DFT results

RPBE predicts that cadmium selenide (CdSe) [P6₃mc, No. 186] (hexagonal wurtzite, tensile loading parallel to [0001], cell otherwise free to deform) (remark: not checked against measurements) has an ε_eng at peak tensile stress of 12.5 %. PBEsol predicts that platinum cobalt oxide (PtCoO₂) [R3̄m, No. 166] (delafossite structure, loaded in tension along [101̄0] with transverse and shear stresses relaxed) (remark: not checked against measurements) has an ε_eng at peak tensile stress of 17.5 %. RPBE predicts that cobalt (Co) [P6₃/mmc, No. 194] (tensile loading in the [101̄1] direction, uniaxial stress state) (remark: not checked against measurements) has an ε_eng at peak tensile stress of 6.6 %. r2SCAN gives equiatomic iron-cobalt (CoFe) [Pm3̄m, No. 221] (tensile loading in the [100] direction, uniaxial stress state) (remark: not checked against measurements; the functionals may not fail in the same way) an ε_eng at peak tensile stress of 19.2 %. r2SCAN predicts that scandium nitride (ScN) [Fm3̄m, No. 225] (tensile loading in the [111] direction, uniaxial stress state) (remark: not checked against measurements; in r2SCAN an instability sets in before the peak) has an ε_eng at peak tensile stress of 37.5 %. PBEsol predicts that ZrB2 [P6/mmm] (AlB2-type structure, in tension along [0001], other stresses relaxed) (remark: not checked against measurements) has an ε_eng at peak tensile stress of 32.5 %. PBEsol predicts that vanadium disilicide (VSi₂) [P6₂22, No. 180] (C40 phase, under uniaxial tensile stress along [21̄1̄0]) (remark: not checked against measurements) has an ε_eng at peak tensile stress of 20 %.